[r²SCAN] FeAl (iron monoaluminide) (space group Pm-3m), under [100] uniaxial tensile stress (remark: a lower, probably false magnetic state was set aside; run without spin, though a magnetic state lies lower at the highest stress; past the first instability in r2SCAN): length of the most stretched Fe–Fe bond at 7.5% tensile strain = 3.053 Å, length of the most stretched Fe–Fe bond at 10% tensile strain = 3.124 Å, length of the most stretched Fe–Fe bond at 12.5% tensile strain = 3.195 Å, length of the most stretched Fe–Fe bond at 15% tensile strain = 3.266 Å, length of the most stretched Fe–Fe bond at 17.5% tensile strain = 3.337 Å, length of the most stretched Fe–Fe bond at 20% tensile strain = 3.408 Å